{"compound": "Pb2STe", "space_group": "R-3m, #166", "system": "-0.5% equibiaxial strain in (11-20)", "method": "PET-OMAD-S (machine-learned potential)", "strain energy [meV per atom]": 0.381, "mean biaxial stress (tension positive) [GPa]": -0.419}